Calculated properties

cubic Si3C5 [P-43m], Ge_C center (next to 1 C), 1 out of 40 by DFT-PBEsol -> theoretical largest energy gap near the Fermi level 0.628 eV, theoretical energy of the lowest unoccupied state relative to the highest occupied state 0.628 eV